Calculated properties

| crystal | system | theory | remark | relaxation volume of the defect with charge -1, electron chemical potential at the VBM [Å^3] | relaxation volume at charge -1, Fermi level at the bottom of the conduction band [Å^3] | rate of change of the formation energy with equibiaxial tensile strain in (001), charge -1, Fermi level at the top of the valence band [meV/%] | dE_f/dε for uniaxial stress ∥ [100] (ε > 0 in tension, q = -1, EF = E_VBM, min. over orientations) [meV/%] | upper limit over orientations of the formation energy vs. tensile strain slope, uniaxial stress along [100], charge -1, Fermi energy at the valence band edge [meV/%] |
|---|---|---|---|---|---|---|---|---|
| corundum (aluminum oxide) | Y_Al–Ge_Al complex, lowest formation energy configuration for each q | r2SCAN | not checked against measurements | 24.5 | 16.5 | -913 | -336 | -309 |